First-principles data

We ran r2SCAN+SOC on Ca1 Sr4 (R-3m) (on the lattice of BaSr4) and found that its density of states N(E) averaged over approximately E$_F$ ± 0.2 eV is 1.596 states/eV per atom. We ran DFT-PBEsol on In$_2$S (diindium sulfide) (P-3m1) and found that its density of states N(E) averaged over approximately E$_F$ ± 0.2 eV is 0.304 states/eV per atom and its average v$_F$ is 8.798 10⁵ m/s. We ran DFT-r2SCAN on Ge4 Si1 Sn3 (Amm2) (+1% biaxial strain in the (100) plane) and found that its density of states N(E) averaged over approximately E$_F$ ± 0.2 eV is 0.055 states/eV per atom, its strain-induced change in total energy is 2.138 meV/atom and its mean in-plane normal stress in the tension-positive convention is 1.214 GPa. We ran DFT-HSE06 on Al2 P1 Zr6 (P-62m) and found that its density of states N(E) averaged over approximately E$_F$ ± 0.2 eV is 0.513 states/eV per atom.